First-principles data

Crystal	System	Theory	Aluminum–carbon bond length in the adsorbate [Å]	d(C–C) in the adsorbate [Å]	Aluminum–hydrogen bond length in the adsorbate [Å]
AlH(Me-amd) adsorbed on Al/Cu-terminated η2-CuAl(001) (axes b < c < a)	Me-amd: N,N'-dimethylacetamidinate	rev-vdW-DF2	2.52	1.52	1.60